First-principles data

| Compound | Symmetry | System | Functional | Calculated minimum direct energy gap [eV] |
|---|---|---|---|---|
| Ba2ZnWO6 | Fm-3m | - | DD-RSH-CAM | 5.688 |
| tetragonal AgAlO2 | I-42d, tetragonal | - | HISS | 3.552 |
| NaLiCdO2 | C2/m | +2.25% biaxial strain in the (001) plane, other dimensions held | GW (G₀W₀@r2SCAN) | 2.530 |
| tetragonal MgAl2Se4 | I-42m, tetragonal | - | WC | 2.049 |